| compound | symmetry | functional | energy of formation [eV/atom] |
|---|---|---|---|
| MgNSr2Zn | P4/mmm, #123 | rev-vdW-DF2 | -0.44 |